When a thin film exposing the (001) face of LiYbO2 (about 7 Å thick) is calculated with HSE06, the work function φ is 4.27 eV.
We ran PBEsol on yttrium on the strontium site in SrRh2As2 (space group P21/c, monoclinic) (1 in 8) and found that its energy of substitution is 0.09 eV.